Calculated properties

hydroxylated monoclinic ZrO2(-111) surface (4.5 bridging OH/nm²), surface O atom (bonded to H and 2 Zr; donating an H bond to Cl; 0.2 Å below the adsorbate-free surface's top heavy atom) beside the adsorbed product of the step O-H* + TaCl5 → O-TaCl4* + HCl, surface concentration Γ = 0.75 nm⁻²
functional: r2SCAN ΔSCF on r2SCAN+rVV10 geometries
remark: its lab check passed, but had no case like this; the product may have lower forms
E_B(O 1s) (adsorbate-free surface E_vac = 0, calibrated to one experimental line): 535.57 eV
O 1s relative binding energy (substrate line set to zero): 0.91 eV
initial-state term of ΔE_B(O 1s) relative to the substrate line: 0.04 eV
final-state contribution to the O 1s core-level shift relative to the substrate peak: 0.87 eV